Computed values

1. amorphous InGaZnO4 (cooled at 270 K/ps), In atom (bonded to 5 O at 2.08 to 2.18 Å), defect-free, quenched sample 5: HSE06 on r2SCAN geometries (remark: such values missed their lab check, which had only other elements; a learned potential made the glass) ¹¹⁵In quadrupolar coupling constant C_Q 233 MHz
2. amorphous multicomponent oxide with In, Ga and Zn cations in a mole ratio of 2:1:1, In atom (bonded to 6 O; to 7 O without the defect; 3.62 Å from the defect) at an O vacancy (charge +2; the missing O was bonded to 3 In and 1 Zn; nearest metals In at 2.2 Å, In at 2.2 Å, In at 2.4 Å, Zn at 2.9 Å and In at 3.6 Å): HSE06 on r2SCAN geometries (remark: such values missed their lab check, which had only other elements; a learned potential made the glass; includes a lasting rearrangement of the glass; the sign means little, as η is near 1) ¹¹⁵In quadrupolar coupling constant C_Q 187 MHz
3. In-Zn-O in the amorphous phase (In:Zn at. ratio 5:1), In atom (bonded to 4 O; 3.72 Å from the defect) at an O vacancy (charge 0; the missing O was bonded to 3 In; nearest metals In at 1.9 Å, In at 2.5 Å, In at 2.5 Å, In at 3.1 Å and In at 3.3 Å): HSE06 on r2SCAN geometries (remark: such values missed their lab check, which had only other elements; a learned potential made the glass; it may ionize in a larger cell) ¹¹⁵In quadrupolar coupling constant C_Q -158 MHz
4. amorphous In-Ga-Zn oxide (In:Ga:Zn = 3:1:2), In atom (neighbours O at 2.07, 2.11, 2.11 and 2.16 Å; nearest metal Zn at 3.16 Å; 2.31 Å from the defect) at an O vacancy (charge +2; the missing O was bonded to 3 In and 1 Ga; nearest metals Ga at 2.2 Å, In at 2.3 Å, In at 2.4 Å, In at 2.5 Å and Zn at 3.2 Å): r²SCAN (remark: such values missed their lab check, which had only other elements; a learned potential made the glass) ¹¹⁵In quadrupolar coupling constant C_Q 388 MHz, η (EFG) 0.65
5. amorphous multicomponent oxide with In, Ga and Zn cations in a mole ratio of 3:1:1, In atom (bonded to 5 O; 3.10 Å from the defect) at interstitial H (charge -1; as H on metal; nearest metals Zn at 1.7 Å, In at 1.9 Å, Zn at 2.5 Å, Ga at 3.0 Å and In at 3.1 Å): LAK on r2SCAN geometries (remark: such values missed their lab check, which had only other elements; a learned potential made the glass; usually not the lowest form at this charge) ¹¹⁵In quadrupolar coupling constant C_Q -240 MHz